Simulation summary

Crystal & Symmetry & System & Method & Remark & Result \\
\hline
Ir3 V1 & Pm-3m & - & DFT-LDA & - & electronic DOS in a window of about ±0.2 eV centered on the Fermi energy 0.559 states/eV per atom; average vF 4.766 10⁵ m/s \\
V1 W2(001) & I4/mmm & 9.2 Å film & PBEsol+DMFT & - & largest long-lived d-shell local moment in the paramagnetic state 0.147 μ_B; largest instantaneous d-shell moment m_inst 1.745 μ_B; quasiparticle mass renormalization 1.040 \\
Hf1 S2 Se2 V1 & - & neutral vanadium vacancy defect (Va(V)) in a sheet, 36-atom cell & HSE & doubtful & workfunction 6.04 eV \\
Ir1 Sn1 Y1 & Pnma & - & optB88-vdW & - & electronic DOS in a window of about ±0.4 eV centered on the Fermi energy 0.559 states/eV per atom \\
CaCuPtGe2 & I-4m2 & (100) surface, 8.4 Å film & rev-vdW-DF2 & - & theoretical band-gap energy 0.00 eV \\
TiSnPtS6 & Cm & sheet, 1 layer & optB86b-vdW & - & valence band maximum below the vacuum level 6.26 eV \\
Ca2PdAu3In2 & P3m1 & Sr substituting for Ca (14-fold site), 1 in 8 & r2SCAN+SOC & doubtful: it includes the strain energy of another functional's geometry & substitution energy 0.31 eV \\
Mo1 S3 Se1 W1 & P2/m & 2D sheet, 1 layer & TM & - & hole eff. mass (directional harmonic avg.) 0.499 mₑ \\
Nb8Au & I4/mmm & (110) surface, 13.7 Å film & HISS & - & workfunction 4.53 eV \\
Hf5 S1 Se9 & Cm & - & r2SCAN+D3(BJ) & - & mean separation ⟨d⟩ between hafnium and its 6 closest neighbors 2.649 Å \\
Br1 Cl2 F4 I1 K4 & Amm2 & - & evGW0@r2SCAN & - & theoretical band-gap energy 5.98 eV \\
C7 Ta6 W1 & C2/m & neutral W vacancy defect (v(W)), 56-atom cell & r2SCAN+SOC & - & electronic DOS in a window of about ±0.4 eV centered on the Fermi energy 0.292 states/eV per atom \\
Al7 As3 P4 & Cm & - & DFT-LDA & - & theoretical widest band gap in the vicinity of the Fermi level 1.403 eV; theoretical HOMO-LUMO energy gap ΔEHL 1.403 eV \\
LaHBr2 & P63/mmc & sheet, 2 layers & EV93 & - & valence band maximum below the vacuum level 6.90 eV \\
Lu2S2Te & Immm & (010) surface, 5.2 Å film & HSE & - & specific surface energy 0.35 J/m^2 \\
S2 Sc3 Se1(001) & Immm & 5.6 Å film & optB86b-vdW & - & electronic DOS in a window of about ±0.2 eV centered on the Fermi energy 0.925 states/eV per atom \\